crystal, system, method, remark, calculated band gap E_g at Γ for the transition structure [eV]
non-crystalline SiO2 with 1 mol of OH per 6 mol of Si (simulation cell Si36O75H6), "reaction Si-OH + NH3 → Si-NH2 + H2O of one molecule with one Si-OH bond, single reaction site chosen for low E_product, 1.62 Å bond, first shell of attacked Si: 4 O, of leaving O: 1 H and 1 Si, θ(Si–O–H) = 114°", PBE0-D3(BJ) on r²SCAN+rVV10 geometries, the glass is a bond-switching model; the highest of 2 saddles, 6.47